Within PBEsol, AlIn3O6 [Cm] is found to have an electron effective mass of 0.19 electron masses.

Sr2AlGeP [P21/m, no. 11] was studied in r²SCAN, where its electron effective mass equals 0.49 electron masses.

A sheet of GaCl (gallium(I) chloride) [C2/m, no. 12] (2 layers) was studied in HSE06+D3 (remark: doubtful), where its electron effective mass equals 0.52 electron masses.

Within r²SCAN+D3(BJ), BiSb3S2Te4 [Pm] is found to have an electron effective mass of 0.17 electron masses.